Simulation summary

The reaction C3H9OSi* + H* → C3H10OSi at a full inhibitor layer of (dimethylamino)trimethylsilane (bound by SiMe3(NMe2) + H* → SiC3H9* + C2H7N; 3.0 per nm²) on hydroxylated monoclinic ZrO2 (-111) surface with a bridging OH density of 4.5 nm⁻² (cell footprint 1.33 nm²) was studied in transition-state theory on r2SCAN+rVV10 (remark: this method missed its lab check on layers' densities and losses; the loss may only thin the layer), where its log10 of the net rate per site in s⁻¹, ignoring competing reactions (150 °C) equals -4.1, its log10 of the net rate per site in s⁻¹, ignoring competing reactions (250 °C) equals 0.2, its log10 of the net rate per site in s⁻¹, ignoring competing reactions (350 °C) equals 3.1 and its log10 of the net rate per site in s⁻¹, ignoring competing reactions (450 °C) equals 5.2. Within transition-state theory on rev-vdW-DF2//r2SCAN+rVV10, the reaction OH* + imidazole → N2C3H3* + H2O on amorphous HfO2 film surface with an areal OH density of 6.7/nm² (10 Pa gas pressure, 1.19 nm² cell) (remark: this method missed its lab check on sticking probabilities; an upper limit; one patch of a glass that a learned potential made; other bonds change too; the product can fall back, so it assumes a further step that takes 1 s; with estimated vibrations) is found to have a log10 of the net rate per site in s⁻¹, ignoring competing reactions (150 °C) of -5.8, a log10 of the net rate per site in s⁻¹, ignoring competing reactions (250 °C) of -2.9, a log10 of the net rate per site in s⁻¹, ignoring competing reactions (350 °C) of -1.8 and a log10 of the net rate per site in s⁻¹, ignoring competing reactions (450 °C) of -1.0. Within transition-state theory on rev-vdW-DF2//r2SCAN+rVV10, the reaction SiH3Me → SiH2Me* + H* (SiH3Me = methylsilane) on bare Ge(100), with buckled dimers (p(2×2)) (1.28 nm² cell, gas at 10 Pa) (remark: this method missed its lab check on sticking probabilities; a lower path may exist; the product can fall back, so it assumes a further step that takes 1 s) is found to have a log10 of the net rate per site in s⁻¹, ignoring competing reactions (150 °C) of -2.7, a log10 of the net rate per site in s⁻¹, ignoring competing reactions (250 °C) of -2.0, a log10 of the net rate per site in s⁻¹, ignoring competing reactions (350 °C) of -2.0 and a log10 of the net rate per site in s⁻¹, ignoring competing reactions (450 °C) of -3.2. Within transition-state theory on optB88-vdW//r2SCAN+rVV10, the reaction HfCl4 → HfCl3* + Cl* at a full inhibitor layer of 3-hexyne (bound by hexyne → C6H9* + ½ H2; 3.0 per nm²), less one molecule per cell, on clean Pt(111) surface (10 Pa gas pressure, 1.67 nm² cell) (remark: not checked against measurements; the product can fall back, so it assumes a further step that takes 1 s; with estimated vibrations) is found to have a log10 of the net rate per site in s⁻¹, ignoring competing reactions (150 °C) of -4.0, a log10 of the net rate per site in s⁻¹, ignoring competing reactions (250 °C) of -5.0 and a log10 of the net rate per site in s⁻¹, ignoring competing reactions (350 °C) of -6.2. Within transition-state theory on rev-vdW-DF2//r2SCAN+rVV10, the reaction EtOH → OEt* + H* (by O-H scission; EtOH = ethanol) on clean W(110) surface (10 Pa gas pressure, 1.13 nm² cell) (remark: this method missed its lab check on sticking probabilities) is found to have a log10 of the net rate per site in s⁻¹, ignoring competing reactions (150 °C) of 4.6, a log10 of the net rate per site in s⁻¹, ignoring competing reactions (250 °C) of 4.5, a log10 of the net rate per site in s⁻¹, ignoring competing reactions (350 °C) of 4.5 and a log10 of the net rate per site in s⁻¹, ignoring competing reactions (450 °C) of 4.4. Within transition-state theory on HSE06-D3(BJ)//r2SCAN+rVV10, the reaction Mo(CO)6 → Mo(CO)5* + CO on OH-terminated wz-CoO(0001), 5.7 bridge-bonded OH per nm², a model for cobalt's native oxide (10 Pa gas pressure, 1.40 nm² cell) (remark: r2SCAN+rVV10 missed its lab check on sticking probabilities) is found to have a log10 of the net rate per site in s⁻¹, ignoring competing reactions (150 °C) of -10.6, a log10 of the net rate per site in s⁻¹, ignoring competing reactions (250 °C) of -8.7, a log10 of the net rate per site in s⁻¹, ignoring competing reactions (350 °C) of -7.5 and a log10 of the net rate per site in s⁻¹, ignoring competing reactions (450 °C) of -6.5. The reaction MoCl5 → MoCl4* + Cl* at a full inhibitor layer of (dimethylamino)trimethylsilane (bound by SiMe3(NMe2) → SiC5H14N* + ½ H2; 1.9 per nm²) on bare Ru(0001) (1.57 nm² cell, gas at 10 Pa) was studied in transition-state theory on optB88-vdW//r2SCAN+rVV10 (remark: not checked against measurements; the inhibitors move aside, over an unknown barrier; the product can fall back, so it assumes a further step that takes 1 s; with estimated vibrations), where its log10 of the net rate per site in s⁻¹, ignoring competing reactions (250 °C) equals 2.2, its log10 of the net rate per site in s⁻¹, ignoring competing reactions (400 °C) equals 1.9 and its log10 of the net rate per site in s⁻¹, ignoring competing reactions (550 °C) equals 1.6. Within transition-state theory on r2SCAN+rVV10, the reaction [C5H7O2]* + Hf(NEtMe)4 → NEtMe* + [C5H7O2]Hf(NEtMe)3 (Hf(NEtMe)4 = tetrakis(ethylmethylamido)hafnium) at a full inhibitor layer of acetylacetone (enol) (bound by Hacac + NH2* → C5H7O2* + NH3; 3.4 per nm²) on amorphous Si3N4 surface with 4.3 NH2 nm⁻² and 4.3 NH nm⁻² (10 Pa gas pressure, 1.16 nm² cell) (remark: not checked against measurements; from a constrained structure, not a true saddle; its edge-sharing tetrahedra may be unusually reactive; one patch of a glass that a learned potential made; other bonds change too; the final products' energy is unknown; the slab has a lower form; with estimated vibrations) is found to have a log10 of the net rate per site in s⁻¹, ignoring competing reactions (150 °C) of -65.0, a log10 of the net rate per site in s⁻¹, ignoring competing reactions (250 °C) of -53.6 and a log10 of the net rate per site in s⁻¹, ignoring competing reactions (350 °C) of -45.8. Within transition-state theory on optB88-vdW//r2SCAN+rVV10, the reaction MoO2Cl2 → MoO2Cl2* (between the inhibitors) at a full inhibitor layer of 1-hexyne (bound by BuCCH → C6H9* + ½ H2; 5.6 per nm²), less one molecule per cell, on clean TiN(100) surface (10 Pa gas pressure, 1.78 nm² cell) (remark: not checked against measurements; from a constrained structure, not a true saddle; the top may be a constrained point on the way into the layer; with estimated vibrations) is found to have a log10 of the net rate per site in s⁻¹, ignoring competing reactions (250 °C) of 2.0, a log10 of the net rate per site in s⁻¹, ignoring competing reactions (400 °C) of 1.5 and a log10 of the net rate per site in s⁻¹, ignoring competing reactions (550 °C) of 1.2. The reaction N-H* + PH2(tBu) → N-PH2* + isobutane (PH2(tBu) = (tert-butyl)phosphine) on amorphous Si2N2O with 1.7 NH2, 3.4 OH and 3.4 NH per nm² (1.18 nm² cell, gas at 10 Pa) was studied in transition-state theory on optB88-vdW//r2SCAN+rVV10 (remark: r2SCAN+rVV10 missed its lab check on sticking probabilities; its edge-sharing tetrahedra may be unusually reactive; one patch of a glass that a learned potential made; the slab has a lower form; with estimated vibrations), where its log10 of the net rate per site in s⁻¹, ignoring competing reactions (150 °C) equals -30.0, its log10 of the net rate per site in s⁻¹, ignoring competing reactions (250 °C) equals -24.4, its log10 of the net rate per site in s⁻¹, ignoring competing reactions (350 °C) equals -20.5 and its log10 of the net rate per site in s⁻¹, ignoring competing reactions (450 °C) equals -17.7. The reaction Mo(C6H6)2 → Mo(C6H6)* + C6H6 on Si(100)-(2×1), with one H on each dimer atom (1.18 nm² cell, gas at 10 Pa) was studied in transition-state theory on rev-vdW-DF2//r2SCAN+rVV10 (remark: this method missed its lab check on sticking probabilities; a lower path may exist; a structure isn't fully relaxed; other bonds change too; the saddle covers only part of the step), where its log10 of the net rate per site in s⁻¹, ignoring competing reactions (150 °C) equals -11.7, its log10 of the net rate per site in s⁻¹, ignoring competing reactions (250 °C) equals -9.3, its log10 of the net rate per site in s⁻¹, ignoring competing reactions (350 °C) equals -7.7 and its log10 of the net rate per site in s⁻¹, ignoring competing reactions (450 °C) equals -6.5. Within transition-state theory on rev-vdW-DF2//r2SCAN+rVV10, the reaction O-H* + Mo(NMe2)4 → O-Mo(NMe2)3* + HNMe2 (Mo(NMe2)4 = tetrakis(dimethylamido)molybdenum) at a full inhibitor layer of bis(dimethylamino)dimethylsilane (bound by SiMe2(NMe2)2 + H* → SiC4H12N* + C2H7N; 1.8 per nm²), less one molecule per cell, on amorphous Al2O3 film surface with an areal OH density of 7.2/nm² (10 Pa gas pressure, 1.11 nm² cell) (remark: not checked against measurements; an unconfirmed saddle; its electronic state is in doubt; one patch of a glass that a learned potential made; the slab has a lower form; with estimated vibrations) is found to have a log10 of the net rate per site in s⁻¹, ignoring competing reactions (150 °C) of -0.2, a log10 of the net rate per site in s⁻¹, ignoring competing reactions (250 °C) of -1.3 and a log10 of the net rate per site in s⁻¹, ignoring competing reactions (350 °C) of -2.1. The reaction [C2H3O2]* + AlMe2(OiPr) → Me* + [C2H3O2]AlMe(OiPr)* (AlMe2(OiPr) = isopropoxodimethylaluminium) at a full inhibitor layer of acetic acid (bound by AcOH → C2H3O2* + ½ H2; 6.7 per nm²) on bare Cu(111) (1.48 nm² cell, gas at 10 Pa) was studied in transition-state theory on optB88-vdW//r2SCAN+rVV10 (remark: not checked against measurements; a chelated product may be lower; from a constrained structure, not a true saddle; with estimated vibrations), where its log10 of the net rate per site in s⁻¹, ignoring competing reactions (150 °C) equals -1.8, its log10 of the net rate per site in s⁻¹, ignoring competing reactions (250 °C) equals -1.8 and its log10 of the net rate per site in s⁻¹, ignoring competing reactions (350 °C) equals -1.7. The reaction MoOCl4 → MoOCl2* + Cl* + Cl* (in which further bonds part too, opening one of the surface's Si-O bonds) on amorphous SiO2 dried to 1.4 free OH per nm², with strained Si atoms exposed (10 Pa gas pressure, 1.45 nm² cell) was studied in transition-state theory on optB88-vdW//r2SCAN+rVV10 (remark: r2SCAN+rVV10 missed its lab check on sticking probabilities; a lower path may exist; one patch of a glass that a learned potential made; other bonds change too; the slab has a lower form; with estimated vibrations), where its log10 of the net rate per site in s⁻¹, ignoring competing reactions (150 °C) equals 4.2, its log10 of the net rate per site in s⁻¹, ignoring competing reactions (250 °C) equals 4.2, its log10 of the net rate per site in s⁻¹, ignoring competing reactions (350 °C) equals 4.1 and its log10 of the net rate per site in s⁻¹, ignoring competing reactions (450 °C) equals 4.0. Within transition-state theory on optB88-vdW//r2SCAN+rVV10, the reaction Mo(NtBu)2(NMe2)2 → Mo(NtBu)2(NMe2)* + NMe2* (Mo(NtBu)2(NMe2)2 = bis(tert-butylimido)bis(dimethylamido)molybdenum) at a full inhibitor layer of acetylacetone (enol) (bound by Hacac → C5H7O2* + ½ H2; 3.3 per nm²), less one molecule per cell, on clean Mo(110) surface (10 Pa gas pressure, 1.54 nm² cell) (remark: not checked against measurements; a product has no bond to the surface, and might desorb; the product can fall back, so it assumes a further step that takes 1 s; with estimated vibrations) is found to have a log10 of the net rate per site in s⁻¹, ignoring competing reactions (150 °C) of -15.2, a log10 of the net rate per site in s⁻¹, ignoring competing reactions (250 °C) of -14.1 and a log10 of the net rate per site in s⁻¹, ignoring competing reactions (350 °C) of -14.7. The reaction MoO2Br2 → MoO2Br* + Br* on amorphous TiO2 film surface with an areal OH density of 4.1/nm² (10 Pa gas pressure, 1.46 nm² cell) was studied in transition-state theory on rev-vdW-DF2//r2SCAN+rVV10 (remark: this method missed its lab check on sticking probabilities; one patch of a glass that a learned potential made; the product can fall back, so it assumes a further step that takes 1 s; the saddle may be that of another motion; with estimated vibrations), where its log10 of the net rate per site in s⁻¹, ignoring competing reactions (150 °C) equals -4.5, its log10 of the net rate per site in s⁻¹, ignoring competing reactions (250 °C) equals -6.4, its log10 of the net rate per site in s⁻¹, ignoring competing reactions (350 °C) equals -7.7 and its log10 of the net rate per site in s⁻¹, ignoring competing reactions (450 °C) equals -8.6.